Computed values

| Formula | Space group | Method | Atomic volume [Å^3/atom] |
|---|---|---|---|
| Sn3Ge3Se3TeS2 | Amm2 | GGA-PBEsol | 24.1 |